First-principles data

crystal & space group & system & method & result & experiment \\
\hline
Mg2Sc2AlGaO8 & Pm & - & SevenNet-l3i5 (machine-learned potential) & enthalpy of formation -2.89 eV atom⁻¹ & - \\
rocksalt MgO & - & (001) surface, 8.5 Å slab & DFT-LDA & EA 1.79 eV & MgO (Fm-3m): electron affinity = 1 eV \\
InGa₂Sb₂Bi & P3m1, No. 156 & (112̄0) surface, 8.9 Å slab & DFT (PBEsol) & EA 3.99 eV & - \\
ordered Sn₀.₅Ge₀.₅O₂ & Cmmm, No. 65 & (100) surface, 6.5 Å slab & rigid-ion Morse (force field) & surface formation energy 2.00 J m-2 & - \\
Sc₃Ga₅BAl₃N₁₂ & P31m, No. 157 & - & DFT (r2SCAN) & volume per atom 11.3 Å³ per atom & - \\
TiMoGe₂Si₂ & C2, No. 5 & (100) surface, 8.4 Å slab & DFT (PBEsol) & surface formation energy 1.76 J m-2 & - \\
aluminum gallium arsenide Al₂GaAs₃ & Cmc2₁, No. 36 & - & DFT-LDA & hole effective mass mh* harmonically averaged over directions 0.228 mₑ; highest zone-center phonon frequency of the computed cell 361.3 cm⁻¹; mixing energy relative to GaAs and AlAs in the P63mc structure 2.900 meV per atom & - \\
CdMnSe2 & Cm & S substituting for Se (next to 3 Cd and 1 Mn), 1 in 16 & PET-OMat-S (machine-learned potential) & energy of substitution -0.13 eV & - \\